crystal & case & functional & remark & result \\
\hline
amorphous In-Zn-O with In:Zn = 1:2 & Zn atom (bonded to 4 O; 2.97 Å from the defect) at interstitial H (charge -1; as a hydroxyl; nearest metals Zn at 2.3 Å, Zn at 2.4 Å, In at 2.8 Å, Zn at 3.0 Å and In at 3.0 Å) & HSE06 on r²SCAN geometries & such values missed their lab check; a learned potential made the glass; it may ionize in a larger cell; metals trap two of the electrons, and in HSE06 such forms are almost never as stable as charge +1 & ⁶⁷Zn quadrupole coupling constant (C_Q) 28.2 MHz \\
amorphous Ga-Zn-O with Ga:Zn = 1:5 & Zn atom (neighbours O at 1.93, 1.95 and 1.97 Å; H at 1.69 Å; nearest metal Zn at 2.63 Å; 1.69 Å from the defect) at interstitial H (charge -1; as H on metal; nearest metals Zn at 1.7 Å, Zn at 2.0 Å, Zn at 2.4 Å, Zn at 2.5 Å and Zn at 2.9 Å) & LAK on r²SCAN geometries & such values missed their lab check; a learned potential made the glass; usually not the lowest form at this charge & ⁶⁷Zn quadrupole coupling constant (C_Q) -5.8 MHz; EFG tensor asymmetry 0.81 \\
amorphous In-Zn-O with In:Zn = 2:1 & Zn atom (bonded to 5 O at 1.99 to 2.24 Å), pristine, quenched model 7 & r2SCAN meta-GGA & such values missed their lab check; a learned potential made the glass & ⁶⁷Zn quadrupole coupling constant (C_Q) 11.5 MHz; EFG tensor asymmetry 0.79 \\
a-In–Ga–Zn–O with cation ratio In:Ga:Zn = 1:2:1 & Zn atom (neighbours O at 1.94, 1.95, 2.02 and 2.05 Å; nearest metal Ga at 2.97 Å; 2.21 Å from the defect) at interstitial H (charge +1; as a hydroxyl; nearest metals Zn at 2.2 Å, Zn at 2.6 Å, Ga at 2.7 Å, Ga at 2.8 Å and In at 2.9 Å) & r2SCAN meta-GGA & such values missed their lab check; a learned potential made the glass & ⁶⁷Zn quadrupole coupling constant (C_Q) 18.7 MHz; EFG tensor asymmetry 0.67 \\
a-In–Ga–Zn–O with cation ratio In:Ga:Zn = 5:1:3 & Zn atom (bonded to 4 O; 2.48 Å from the defect) at an O vacancy holding two H (charge +2; as one H on metal and a hydroxyl; the missing O was bonded to 2 In, 1 Ga and 1 Zn; nearest metals In at 2.2 Å, Zn at 2.2 Å, In at 2.3 Å, Ga at 2.3 Å and In at 3.4 Å) & r2SCAN meta-GGA & such values missed their lab check; a learned potential made the glass; the sign means little, as η is near 1 & ⁶⁷Zn quadrupole coupling constant (C_Q) 28.0 MHz; EFG tensor asymmetry 0.90 \\
amorphous Ga-Zn-O with Ga:Zn = 1:1 & Zn atom (bonded to 4 O; 3.46 Å from the defect) at interstitial H (charge -1; as H on metal; nearest metals Zn at 1.6 Å, Zn at 1.7 Å, Ga at 2.8 Å, Ga at 3.3 Å and Zn at 3.4 Å) & r2SCAN meta-GGA & such values missed their lab check; a learned potential made the glass; usually not the lowest form at this charge; includes a lasting rearrangement of the glass & ⁶⁷Zn quadrupole coupling constant (C_Q) 24.2 MHz; EFG tensor asymmetry 0.60 \\
amorphous In-Zn-O with In:Zn = 1:3 & Zn atom (bonded to 4 O; 3.23 Å from the defect) at interstitial H (charge -1; as a hydroxyl; nearest metals Zn at 2.4 Å, Zn at 2.9 Å, In at 2.9 Å, Zn at 2.9 Å and In at 3.0 Å) & HSE06 on r²SCAN geometries & such values missed their lab check; a learned potential made the glass; it may ionize in a larger cell; metals trap two of the electrons, and in HSE06 such forms are almost never as stable as charge +1; includes a lasting rearrangement of the glass & ⁶⁷Zn quadrupole coupling constant (C_Q) 26.4 MHz \\
amorphous In-Zn oxide (In:Zn = 1:5) & Zn atom (bonded to 4 O; 2.69 Å from the defect) at an O vacancy holding two H (charge 0; as two H on metals; the missing O was bonded to 2 In and 2 Zn; nearest metals Zn at 1.9 Å, In at 2.2 Å, In at 2.5 Å, Zn at 2.7 Å and Zn at 3.6 Å) & LAK on r²SCAN geometries & such values missed their lab check; a learned potential made the glass; the sign means little, as η is near 1 & ⁶⁷Zn quadrupole coupling constant (C_Q) 26.0 MHz \\
a-In–Ga–Zn–O with cation ratio In:Ga:Zn = 3:2:1 & Zn atom (bonded to 5 O; 3.73 Å from the defect) at interstitial H (charge -1; as H on metal; nearest metals Ga at 1.6 Å, Zn at 1.8 Å, Ga at 2.9 Å, Ga at 3.2 Å and In at 3.4 Å) & LAK on r²SCAN geometries & such values missed their lab check; a learned potential made the glass; usually not the lowest form at this charge & ⁶⁷Zn quadrupole coupling constant (C_Q) 22.7 MHz \\
amorphous Ga-Zn-O with Ga:Zn = 5:1 & Zn atom (bonded to 4 O and 1 H; to 5 O without the defect; 2.11 Å from the defect) at an O vacancy holding one H (charge +1; as H on metal; the missing O was bonded to 2 Ga and 1 Zn; nearest metals Ga at 1.6 Å, Zn at 2.3 Å, Ga at 2.8 Å, Ga at 2.8 Å and Ga at 3.2 Å) & HSE06 on r²SCAN geometries & such values missed their lab check; a learned potential made the glass & ⁶⁷Zn quadrupole coupling constant (C_Q) -16.6 MHz \\
a-In–Ga–Zn–O with cation ratio In:Ga:Zn = 1:4:1 & Zn atom (bonded to 4 O; 2.60 Å from the defect) at an O vacancy holding two H (charge +2; as one H on metal and a hydroxyl; the missing O was bonded to 1 In, 1 Ga and 2 Zn; nearest metals Zn at 1.9 Å, Zn at 2.0 Å, Ga at 2.2 Å, In at 2.4 Å and Ga at 3.5 Å) & LAK on r²SCAN geometries & such values missed their lab check; a learned potential made the glass; the structure isn't a minimum in HSE06 & ⁶⁷Zn quadrupole coupling constant (C_Q) 38.5 MHz \\
amorphous In-Ga-Zn oxide (In:Ga:Zn = 2:1:3) & Zn atom (bonded to 4 O; 3.25 Å from the defect) at an O vacancy holding two H (charge 0; as two H on metals; the missing O was bonded to 2 In and 2 Zn; nearest metals In at 2.2 Å, In at 2.2 Å, Zn at 2.4 Å, Zn at 3.1 Å and Zn at 3.1 Å) & HSE06 on r²SCAN geometries & such values missed their lab check; a learned potential made the glass & ⁶⁷Zn quadrupole coupling constant (C_Q) 30.5 MHz \\
amorphous Ga-Zn-O with Ga:Zn = 2:1 & Zn atom (bonded to 5 O at 1.95 to 2.14 Å), pristine, quenched model 6 & r2SCAN meta-GGA & such values missed their lab check; a learned potential made the glass & ⁶⁷Zn quadrupole coupling constant (C_Q) 22.2 MHz; EFG tensor asymmetry 0.44 \\
amorphous In-Zn-O with In:Zn = 5:1 & Zn atom (bonded to 5 O; 3.25 Å from the defect) at an O vacancy (charge +2; the missing O was bonded to 4 In; nearest metals In at 1.8 Å, In at 2.4 Å, In at 2.9 Å, In at 3.0 Å and Zn at 3.2 Å) & LAK on r²SCAN geometries & such values missed their lab check; a learned potential made the glass & ⁶⁷Zn quadrupole coupling constant (C_Q) 19.2 MHz \\
a-In–Ga–Zn–O with cation ratio In:Ga:Zn = 2:3:1 & Zn atom (bonded to 5 O and 1 H; to 5 O without the defect; 1.96 Å from the defect) at interstitial H (charge -1; as H on metal; nearest metals Zn at 1.7 Å, Zn at 2.0 Å, In at 2.4 Å, In at 2.8 Å and Ga at 3.6 Å) & LAK on r²SCAN geometries & such values missed their lab check; a learned potential made the glass; usually not the lowest form at this charge; includes a lasting rearrangement of the glass & ⁶⁷Zn quadrupole coupling constant (C_Q) 18.2 MHz \\
amorphous Ga-Zn-O with Ga:Zn = 1:2 & Zn atom (with a share of the trapped electrons; neighbours O at 2.02, 2.07 and 2.17 Å; nearest metal Zn at 2.40 Å; 3.74 Å from the defect) at interstitial H (charge -1; as a hydroxyl; nearest metals Ga at 2.4 Å, Ga at 2.5 Å, Zn at 2.8 Å, Ga at 2.8 Å and Zn at 3.3 Å) & LAK on r²SCAN geometries & such values missed their lab check; a learned potential made the glass; it may ionize in a larger cell; metals trap two of the electrons, and in HSE06 such forms are almost never as stable as charge +1; includes a lasting rearrangement of the glass; the sign means little, as η is near 1 & ⁶⁷Zn quadrupole coupling constant (C_Q) 17.3 MHz; EFG tensor asymmetry 0.91 \\
a-In–Ga–Zn–O with cation ratio In:Ga:Zn = 1:1:2 & Zn atom (bonded to 6 O; to 5 O without the defect; 2.54 Å from the defect) at interstitial H (charge -1; as a hydroxyl; nearest metals Zn at 2.5 Å, Zn at 2.5 Å, Zn at 2.7 Å, Ga at 2.8 Å and In at 3.1 Å) & r2SCAN meta-GGA & such values missed their lab check; a learned potential made the glass; it may ionize in a larger cell; metals trap two of the electrons, and in HSE06 such forms are almost never as stable as charge +1; includes a lasting rearrangement of the glass & ⁶⁷Zn quadrupole coupling constant (C_Q) -14.0 MHz; EFG tensor asymmetry 0.87 \\
a-In–Ga–Zn–O with cation ratio In:Ga:Zn = 1:3:6 & Zn atom (bonded to 5 O; 3.32 Å from the defect) at an O vacancy holding one H (charge -1; as H on metal; the missing O was bonded to 1 In, 1 Ga and 2 Zn; nearest metals Zn at 1.9 Å, Zn at 2.0 Å, Ga at 2.0 Å, In at 2.2 Å and Zn at 2.8 Å) & HSE06 on r²SCAN geometries & such values missed their lab check; a learned potential made the glass; it may ionize in a larger cell; metals trap two of the electrons, and in HSE06 such forms are almost never as stable as charge +1 & ⁶⁷Zn quadrupole coupling constant (C_Q) 12.7 MHz \\
a-In–Ga–Zn–O with cation ratio In:Ga:Zn = 5:1:6 & Zn atom (neighbours O at 1.84, 1.88 and 1.89 Å; nearest metal Zn at 2.94 Å; 2.34 Å from the defect) at an O vacancy (charge +2; the missing O was bonded to 1 In and 3 Zn; nearest metals Zn at 2.2 Å, In at 2.3 Å, Zn at 2.3 Å, Zn at 2.9 Å and Zn at 3.7 Å) & LAK on r²SCAN geometries & such values missed their lab check; a learned potential made the glass; includes a lasting rearrangement of the glass & ⁶⁷Zn quadrupole coupling constant (C_Q) 57.8 MHz; EFG tensor asymmetry 0.06 \\
amorphous In-Zn-O with In:Zn = 1:1 & Zn atom (bonded to 4 O at 1.95 to 2.07 Å) (the higher in coupling of 2 such), pristine, quenched model 5 & HSE06 on r²SCAN geometries & such values missed their lab check; a learned potential made the glass & ⁶⁷Zn quadrupole coupling constant (C_Q) -16.7 MHz \\
amorphous InGaZnO$_{4}$ & Zn atom (bonded to 4 O; 3.90 Å from the defect) at interstitial H (charge +1; as a hydroxyl; nearest metals Zn at 2.6 Å, In at 2.6 Å, Ga at 2.6 Å, In at 2.7 Å and Zn at 2.8 Å) & HSE06 on r²SCAN geometries & such values missed their lab check; a learned potential made the glass; includes a lasting rearrangement of the glass; the sign means little, as η is near 1 & ⁶⁷Zn quadrupole coupling constant (C_Q) 25.5 MHz \\
a-In–Ga–Zn–O with cation ratio In:Ga:Zn = 4:1:1 & Zn atom (bonded to 3 O; to 4 O without the defect; 1.71 Å from the defect) at an O vacancy with one H 4.2 Å away (charge -1; as H on metal; the missing O was bonded to 1 In and 2 Ga; the metals nearest to the vacant site are Zn at 1.7 Å, In at 1.8 Å, In at 2.3 Å, In at 2.4 Å and Ga at 3.5 Å) & r2SCAN meta-GGA & such values missed their lab check; a learned potential made the glass; metals trap two of the electrons, and in HSE06 such forms are almost never as stable as charge +1 & ⁶⁷Zn quadrupole coupling constant (C_Q) -14.8 MHz; EFG tensor asymmetry 0.71 \\